First-principles data

Crystal & Space group & Method & Remark & Undoped carriers of each sign (600 K) [per cm³] & Undoped carriers of each sign (900 K) [per cm³] \\
\hline
Zr2Pd2AlSb & I-42d & r2SCAN with spin–orbit coupling & The undoped crystal's own electrons and holes change the coefficient by 10 μV/K or more up to 10¹⁹ per cm³ at 600 K and up to 10²⁰ at 900 K, and the second set's often at heavier doping and lower temperature too. Those values, of which some even have their sign reversed, hang on the gap, and on giving electrons and holes the same relaxation time. HSE06 gives these bands a gap of 0.79 eV & 4.9e+17 & 8.4e+18 \\